Calculated properties

We ran revPBE on PtFe6Ge in No. 123 (remark: doubtful: it includes the strain energy of another functional's geometry) and found that its formation energy is -0.08 eV per atom.

When Mn2PI in No. 8 is calculated with PBE, the formation energy is -0.23 eV per atom.

We ran PBE on Ti2LaNaO6 in No. 123 and found that its formation energy is -3.02 eV per atom.

We ran LDA on orthorhombic GeS in No. 62 and found that its formation energy is -0.38 eV per atom. Measurements on GeS (Pnma) find a formation enthalpy of -69 kJ/mol (orthorhombic).

When LuAl3O6 in R3 is calculated with SevenNet-l3i5 (machine-learned potential), the formation energy is -3.12 eV per atom.

We ran MACE-MPA-0 (machine-learned potential) on CrHf in No. 187 and found that its formation energy is 0.42 eV per atom.

We ran r2SCAN on half-Heusler SnPtTh and found that its formation energy is -1.19 eV per atom.

When Zr2Ge2SO in No. 99 is calculated with MACE-MPA-0 (machine-learned potential), the formation energy is -1.25 eV per atom.

We ran LAK on TaBiPb2O6 in No. 25 (remark: doubtful: it includes the strain energy of another functional's geometry) and found that its formation energy is -2.01 eV per atom.

When SiSSe in P3m1 is calculated with PBE+D3(BJ), the formation energy is -0.51 eV per atom.

When TiZr3O8 in C222 is calculated with r2SCAN, the formation energy is -3.59 eV per atom.

We ran r2SCAN on ZrSiC2 in No. 186 (remark: doubtful: it includes the strain energy of another functional's geometry) and found that its formation energy is -0.11 eV per atom.

When RbCs4F5 in No. 12 is calculated with rev-vdW-DF2 (remark: doubtful: it includes the strain energy of another functional's geometry), the formation energy is -2.79 eV per atom.

When TaHfSi4 in No. 22 is calculated with RPBE, the formation energy is -0.45 eV per atom.

When CsSnI2Br in Imma (Imma order) is calculated with MACE-MPA-0 (machine-learned potential), the formation energy is -1.20 eV per atom.

We ran PBEsol on spinel ZnGa2O4 in Fd-3m (remark: doubtful: it includes the strain energy of another functional's geometry) and found that its formation energy is -1.88 eV per atom.